Formula  System  Functional  Remark  Result
a free-standing (111) film of 5 cation layers cut from monoclinic (P21/c) HfO2  with 1 NH3 taken up on each face per 49 Å² cell  r²SCAN+rVV10  not checked against measurements  surface relaxation of the metal-layer spacing d_1,2 compared with the bulk crystal (first layer outermost, mean of both surfaces) 0.0 %; surface relaxation of the metal-layer spacing d_2,3 compared with the bulk crystal (first layer outermost, mean of both surfaces) 0.3 %
slab model of the monoclinic Hf0.5Zr0.5O2 (001) surface (P21/c, free-standing, 6 cation layers)  Hf and Zr ordered on alternate planes, bare 2×1 slab  r²SCAN+rVV10  this method missed its lab check  deviation of the cation interplanar spacing d_1,2 from its bulk value (planes indexed from the higher-vacuum-level surface) -1.4 %; deviation of the cation interplanar spacing d_2,3 from its bulk value (planes indexed from the higher-vacuum-level surface) 1.5 %; deviation of the cation interplanar spacing d_3,4 from its bulk value (planes indexed from the higher-vacuum-level surface) 1.4 %; deviation of the cation interplanar spacing d_4,5 from its bulk value (planes indexed from the higher-vacuum-level surface) 1.5 %; deviation of the cation interplanar spacing d_5,6 from its bulk value (planes indexed from the higher-vacuum-level surface) 1.8 %
a free-standing (001) film of 6 cation layers cut from polar orthorhombic (Pca21) ZrO2  polar axis c, with 1 × (O²⁻ added on the positive face and O²⁻ taken off on the negative face) per 27 Å² cell, faces named by its polarization as cut  r²SCAN+rVV10  not checked against measurements; the film left that phase as it relaxed, and what it became depends on the search  cation interlayer relaxation Δd_1,2 vs. bulk (counted from the P+ surface) 3.6 %; cation interlayer relaxation Δd_2,3 vs. bulk (counted from the P+ surface) 3.4 %; cation interlayer relaxation Δd_3,4 vs. bulk (counted from the P+ surface) 3.5 %; cation interlayer relaxation Δd_4,5 vs. bulk (counted from the P+ surface) 3.9 %; cation interlayer relaxation Δd_5,6 vs. bulk (counted from the P+ surface) 4.5 %